Within r2SCAN, Y2Nb3Ge4 (Pnma) is found to have a modulus of rigidity (G) of 90.4 GPa, an elastic modulus (E) of 221 GPa, a Poisson's ratio of 0.23, a mass per unit volume of 7.29 g/cm3, a B of 134 GPa and a universal elastic anisotropy (AU) of 0.04.
Within r2SCAN, Ca4LaAg2 (P21/m) is found to have an electron occupation of the 5d subshell per lanthanum atom of 2.5, an occupied La 5d band centre relative to EF of -1.03 eV, an electron occupation of the 4f subshell per lanthanum atom of 0.1, an occupied La 4f band centre relative to EF of -0.97 eV, an electron occupation of the 4d subshell per silver atom of 9.9 and an occupied Ag 4d band centre relative to EF of -5.08 eV.
Within r2SCAN, NbAgAu2 (P4/mmm) is found to have an interband ε2 at 0.5 eV of 68, an interband ε2 at 0.75 eV of 36, an interband ε2 at 1 eV of 36, an interband ε2 at 1.25 eV of 30, an interband ε2 at 1.5 eV of 26 and an interband ε2 at 2 eV of 17.
Zr4NiSi (P4/mcc) was studied in r2SCAN, where its Fermi-level DOS projected onto Zr 4d orbitals (per eV per Zr atom) equals 0.76, its Fermi-level DOS projected onto Ni 3d orbitals (per eV per Ni atom) equals 0.26 and its Fermi-level DOS projected onto Si 3p orbitals (per eV per Si atom) equals 0.12.
Within r2SCAN, Pd6AuSn (C2/m) is found to have a modulus of rigidity (G) of 38.5 GPa, an elastic modulus (E) of 108 GPa, a Poisson's ratio of 0.40, a mass per unit volume of 12.6 g/cm3, a B of 172 GPa and a universal elastic anisotropy (AU) of 3.0.
Within r2SCAN, RbAg5Se3 (P4/nbm) is found to have a 450 nm reflectance of 30 %, a 550 nm reflectance of 29 %, a 633 nm reflectance of 28 % and a 650 nm reflectance of 28 %.
La3Pd4Sb4 (Immm) was studied in r2SCAN, where its average Bader volume per La atom equals 23.5 Å^3, its average Bader volume per Pd atom equals 22.7 Å^3 and its average Bader volume per Sb atom equals 27.5 Å^3.
Within r²SCAN+rVV10, C14H14O7Zn (P21) is found to have a shortest H–O bond length of 0.98 Å, a shortest H–C bond length of 1.08 Å, a shortest C–O bond length of 1.25 Å, a NN C–C separation of 1.37 Å and a shortest Zn–O bond length of 1.94 Å.
Within r2SCAN, phase III TlNO3 is found to have an elastic stiffness constant C11 of 43.7 GPa, an elastic stiffness constant C12 of 18.6 GPa, an elastic stiffness constant C13 of 25.9 GPa, an elastic stiffness constant C22 of 47.1 GPa, an elastic stiffness constant C23 of 18.2 GPa and an elastic stiffness constant C33 of 41.0 GPa.
Sr6ZnNb2O12 (C2/m) was studied in r2SCAN, where its average Bader volume per Sr atom equals 16.9 Å^3, its average Bader volume per Zn atom equals 8.2 Å^3, its average Bader volume per Nb atom equals 8.6 Å^3 and its average Bader volume per O atom equals 14.6 Å^3.
Y2Au3Al4Sn (P-4m2) was studied in r2SCAN, where its CIELAB lightness L* equals 78, its colour parameter a* equals -2, its color parameter b* equals 1 and its C* value in CIELAB color space equals 2.
AlCrAsO6 (P-31c) was studied in HSE06, where its size of the largest magnetic moment inside any chromium atomic sphere equals 1.87 Bohr magnetons.
Ca2Mg3Pd4 (Cmce) was studied in r2SCAN, where its unscreened Drude plasma frequency ħω_p equals 3.34 eV, its smallest eigenvalue of the unscreened plasma frequency tensor equals 3.15 eV, its energy of the lowest plasmon mode equals 8.44 eV, its negative of the ratio of the real to the imaginary part of the permittivity at 633 nm equals 0.89, its solar absorptance αs (opaque) equals 31 % and its luminous transmittance T_lum for a 10 nm thin film equals 40 %.
AlCmO3 (R-3c) was studied in r2SCAN, where its Cm spin moment magnitude (with SOC) equals 6.26 Bohr magnetons.
BaZnSbF7 (P21/c) was studied in r2SCAN, where its electron occupation of the 5p subshell per antimony atom equals 1.1, its Sb 5p-band center vs. VBM (occupied states) equals -4.54 eV, its electron occupation of the 2p subshell per fluorine atom equals 5.7 and its F 2p-band center vs. VBM (occupied states) equals -3.54 eV.
FeAlO3 (Pnma) was studied in r²SCAN+U, where its heat of formation equals -2.48 eV atom⁻¹.
Within HSE06, Cs2Pm2HfTe6 (C2/m) (remark: 4f levels left out) is found to have a calculated lowest direct bandgap of 2.14 eV, a calculated Eg^SOC of 1.21 eV and a calculated Eg^dir (with SOC) of 1.79 eV.
Within r2SCAN, Ba2CmF8 (C2/m) is found to have a μCm of 5.57 Bohr magnetons.
Within r²SCAN+U, Sr2CeCrO6 (P21/c) is found to have a heat of formation of -3.02 eV atom⁻¹.
Within r2SCAN, Y4ZnIn3 (P4/mmm) is found to have a CIELAB lightness L* of 80, a colour parameter a* of 0.00, a color parameter b* of -2 and a C* value in CIELAB color space of 2.
C2H8CdCl2N4S2 (Pmn21) was studied in r²SCAN+rVV10, where its c-axis hole effective mass equals 1.5 m0, its mh* (∥ b) equals 4.3 m0 and its m*h,a equals 5.3 m0.
Within r²SCAN+rVV10, Rb3Np3ZrSe8 (R-3m) is found to have an electric field gradient Vzz at Rb of -5.05 ×10²¹ V/m², an EFG asymmetry parameter η at the Rb site of 0.23, an absolute value of the nuclear quadrupole coupling constant of rubidium of 16.3 MHz, a highest pure quadrupole resonance frequency of rubidium of 8.23 MHz, an electric field gradient Vzz at Zr of 0.048 ×10²¹ V/m² and an EFG asymmetry parameter η at the Zr site of 0.00.
Within r2SCAN, RhPdPt14 (Amm2) is found to have a N(EF) with SOC of 1.58 per eV per atom.
K2MnI2Br2 (C2/m) was studied in r²SCAN+U+rVV10, where its heat of formation equals -1.46 eV atom⁻¹.